Computed values

Calculations on Al2Ga2P3Sb (space group C2, monoclinic) with DFT-LDA (remark: doubtful) yield an electron effective mass of 0.22 m0.